Computed values

DFT (r2SCAN) predicts that IrSbTe [P2₁3] has a band edge's slope at 300 K (valence edge at a fixed lattice) of 0.18 meV/K, a band edge's zero point shift (valence edge at a fixed lattice) of 24 meV and a band edge's shift at 300 K (valence edge at a fixed lattice) of 62 meV.
DFT (r2SCAN) gives ordered Hg₀.₂₅Cd₀.₇₅S [P-43m] a band edge's slope at 300 K (valence edge at a fixed lattice) of 0.11 meV/K, a band edge's zero point shift (valence edge at a fixed lattice) of 44 meV and a band edge's shift at 300 K (valence edge at a fixed lattice) of 64 meV.
DFT (r2SCAN) gives BaCu₂Te₂ [Pnma] a band edge's slope at 300 K (conduction edge at a fixed lattice) of -0.11 meV/K, a band edge's zero point shift (conduction edge at a fixed lattice) of -18 meV and a band edge's shift at 300 K (conduction edge at a fixed lattice) of -45 meV.
DFT (r2SCAN) predicts that copper zinc tin sulphide (Cu₂ZnSnS₄) [Pmn2₁] has a band edge's slope at 300 K (valence edge at a fixed lattice) of -0.03 meV/K, a band edge's zero point shift (valence edge at a fixed lattice) of 13 meV and a band edge's shift at 300 K (valence edge at a fixed lattice) of 2 meV.
DFT (r2SCAN) gives ordered Hg₀.₂₅Cd₀.₇₅Te [P-43m] a band edge's slope at 300 K (conduction edge at a fixed lattice) of -0.02 meV/K, a band edge's zero point shift (conduction edge at a fixed lattice) of -10 meV and a band edge's shift at 300 K (conduction edge at a fixed lattice) of -13 meV.
DFT (r2SCAN) gives Na₃GaS₃ [P2₁/c] a band edge's slope at 300 K (valence edge at a fixed lattice) of 0.69 meV/K, a band edge's zero point shift (valence edge at a fixed lattice) of 185 meV and a band edge's shift at 300 K (valence edge at a fixed lattice) of 320 meV.
DFT (r2SCAN) predicts that ZnSnSbP [Cc] has a band edge's slope at 300 K (valence edge at a fixed lattice) of 0.07 meV/K, a band edge's zero point shift (valence edge at a fixed lattice) of 12 meV and a band edge's shift at 300 K (valence edge at a fixed lattice) of 28 meV.
DFT (r2SCAN) predicts that SrAl4O7 [C2/c] has a band edge's slope at 300 K (valence edge at a fixed lattice) of 0.68 meV/K, a band edge's zero point shift (valence edge at a fixed lattice) of 498 meV and a band edge's shift at 300 K (valence edge at a fixed lattice) of 617 meV.
DFT (r2SCAN) gives Cd₂SiAs₄ [Pnma] a band edge's slope at 300 K (valence edge at a fixed lattice) of 0.05 meV/K, a band edge's zero point shift (valence edge at a fixed lattice) of 9 meV and a band edge's shift at 300 K (valence edge at a fixed lattice) of 20 meV.
DFT (r2SCAN) gives chalcopyrite silver aluminum ditelluride a band edge's slope at 300 K (valence edge at a fixed lattice) of 0.01 meV/K, a band edge's zero point shift (valence edge at a fixed lattice) of 17 meV and a band edge's shift at 300 K (valence edge at a fixed lattice) of 13 meV.
DFT (r2SCAN) gives hafnium germanate (HfGeO₄) [I4₁/a] a band edge's slope at 300 K (conduction edge at a fixed lattice) of -0.29 meV/K, a band edge's zero point shift (conduction edge at a fixed lattice) of -275 meV and a band edge's shift at 300 K (conduction edge at a fixed lattice) of -315 meV.
DFT (r2SCAN) predicts that Tm₂MgSe₄ spinel has a band edge's slope at 300 K (conduction edge at a fixed lattice) of -0.01 meV/K, a band edge's zero point shift (conduction edge at a fixed lattice) of -35 meV and a band edge's shift at 300 K (conduction edge at a fixed lattice) of -30 meV.
DFT (r2SCAN) predicts that BiInSe3 [R3m] has a band edge's slope at 300 K (valence edge at a fixed lattice) of 0.07 meV/K, a band edge's zero point shift (valence edge at a fixed lattice) of 17 meV and a band edge's shift at 300 K (valence edge at a fixed lattice) of 32 meV.
DFT (r2SCAN) gives zinc monoselenide (ZnSe) a band edge's slope at 300 K (conduction edge at a fixed lattice) of -0.17 meV/K, a band edge's zero point shift (conduction edge at a fixed lattice) of -24 meV and a band edge's shift at 300 K (conduction edge at a fixed lattice) of -65 meV.
DFT (r2SCAN) predicts that alpha-tin(II) selenide [Pnma] has a band edge's slope at 300 K (conduction edge at a fixed lattice) of -0.24 meV/K, a band edge's zero point shift (conduction edge at a fixed lattice) of -26 meV and a band edge's shift at 300 K (conduction edge at a fixed lattice) of -82 meV.
DFT (r2SCAN) predicts that lanthanum magnesium titanate (La₂MgTiO₆) [P2₁/c] has a band edge's slope at 300 K (valence edge at a fixed lattice) of 0.30 meV/K, a band edge's zero point shift (valence edge at a fixed lattice) of 249 meV and a band edge's shift at 300 K (valence edge at a fixed lattice) of 294 meV.
DFT (r2SCAN) predicts that Sr₃AlO₄F [I4/mcm] has a band edge's slope at 300 K (valence edge at a fixed lattice) of 0.20 meV/K, a band edge's zero point shift (valence edge at a fixed lattice) of 318 meV and a band edge's shift at 300 K (valence edge at a fixed lattice) of 304 meV.
DFT (r2SCAN) predicts that Ga7BN8 [Cm] has a band edge's slope at 300 K (valence edge at a fixed lattice) of 0.12 meV/K, a band edge's zero point shift (valence edge at a fixed lattice) of 118 meV and a band edge's shift at 300 K (valence edge at a fixed lattice) of 137 meV.
DFT (r2SCAN) predicts that Ag₂MgSnS₄ [I-4] has a band edge's slope at 300 K (conduction edge at a fixed lattice) of -0.21 meV/K, a band edge's zero point shift (conduction edge at a fixed lattice) of -45 meV and a band edge's shift at 300 K (conduction edge at a fixed lattice) of -86 meV.
DFT (r2SCAN) gives titanium trisulphide (TiS₃) [P2₁/m] a band edge's slope at 300 K (valence edge at a fixed lattice) of 0.14 meV/K, a band edge's zero point shift (valence edge at a fixed lattice) of 34 meV and a band edge's shift at 300 K (valence edge at a fixed lattice) of 60 meV.
DFT (r2SCAN) gives Al11O15N [P1] a band edge's slope at 300 K (conduction edge at a fixed lattice) of -0.26 meV/K, a band edge's zero point shift (conduction edge at a fixed lattice) of -255 meV and a band edge's shift at 300 K (conduction edge at a fixed lattice) of -289 meV.
DFT (r2SCAN) gives Mg₃Nb₆O₁₁ [P-3m1] (remark: By 300 K the gap moves by over half of itself, which is too much for a theory of second order) a band edge's slope at 300 K (conduction edge at a fixed lattice) of -0.08 meV/K, a band edge's zero point shift (conduction edge at a fixed lattice) of -110 meV and a band edge's shift at 300 K (conduction edge at a fixed lattice) of -117 meV.
DFT (r2SCAN) predicts that ordered AlSb₀.₅As₀.₅ [P-4m2] has a band edge's slope at 300 K (valence edge at a fixed lattice) of 0.18 meV/K, a band edge's zero point shift (valence edge at a fixed lattice) of 30 meV and a band edge's shift at 300 K (valence edge at a fixed lattice) of 69 meV.
DFT (r2SCAN) predicts that 6H-SiC [P63mc] has a band edge's slope at 300 K (conduction edge at a fixed lattice) of -0.09 meV/K, a band edge's zero point shift (conduction edge at a fixed lattice) of -94 meV and a band edge's shift at 300 K (conduction edge at a fixed lattice) of -105 meV.
DFT (r2SCAN) predicts that MgCdTe2 [R3m] has a band edge's slope at 300 K (conduction edge at a fixed lattice) of -0.24 meV/K, a band edge's zero point shift (conduction edge at a fixed lattice) of -23 meV and a band edge's shift at 300 K (conduction edge at a fixed lattice) of -84 meV.
DFT (r2SCAN) predicts that GaAl₂As₃ [Cc] has a band edge's slope at 300 K (valence edge at a fixed lattice) of 0.18 meV/K, a band edge's zero point shift (valence edge at a fixed lattice) of 33 meV and a band edge's shift at 300 K (valence edge at a fixed lattice) of 71 meV.
DFT (r2SCAN) gives ordered Mg₀.₇₅Cd₀.₂₅Se [P-43m] a band edge's slope at 300 K (valence edge at a fixed lattice) of 0.42 meV/K, a band edge's zero point shift (valence edge at a fixed lattice) of 83 meV and a band edge's shift at 300 K (valence edge at a fixed lattice) of 174 meV.
DFT (r2SCAN) predicts that SrZn₂O₃ [Immm] has a band edge's slope at 300 K (valence edge at a fixed lattice) of 0.19 meV/K, a band edge's zero point shift (valence edge at a fixed lattice) of 203 meV and a band edge's shift at 300 K (valence edge at a fixed lattice) of 226 meV.
DFT (r2SCAN) gives dehydroxylated pyrophyllite (Al2Si4O11) [P-1] a band edge's slope at 300 K (conduction edge at a fixed lattice) of -0.31 meV/K, a band edge's zero point shift (conduction edge at a fixed lattice) of -243 meV and a band edge's shift at 300 K (conduction edge at a fixed lattice) of -293 meV.
DFT (r2SCAN) predicts that Cs₂PdI₂Cl₄ [I4/mmm] has a band edge's slope at 300 K (conduction edge at a fixed lattice) of -0.23 meV/K, a band edge's zero point shift (conduction edge at a fixed lattice) of -43 meV and a band edge's shift at 300 K (conduction edge at a fixed lattice) of -95 meV.
DFT (r2SCAN) predicts that stannite Cu₂HgGeS₄ [I-42m] has a band edge's slope at 300 K (valence edge at a fixed lattice) of -0.05 meV/K, a band edge's zero point shift (valence edge at a fixed lattice) of 12 meV and a band edge's shift at 300 K (valence edge at a fixed lattice) of -5 meV.
DFT (r2SCAN) predicts that YSc₃O₆ [P2₁/m] has a band edge's slope at 300 K (conduction edge at a fixed lattice) of -0.08 meV/K, a band edge's zero point shift (conduction edge at a fixed lattice) of -174 meV and a band edge's shift at 300 K (conduction edge at a fixed lattice) of -180 meV.